DFT (PBEsol) run on Pd₆SnBi₂ intermetallic (space group Cm), Sb_Sn, 1 of 4 replaced (remark: doubtful) finished: substitution energy = 0.44 eV
DFT (PBEsol) run on CaAg₆Ga₄ intermetallic (space group P6̄m2), Ge_Ga (9-fold site), 1 of 12 replaced finished: substitution energy = 0.37 eV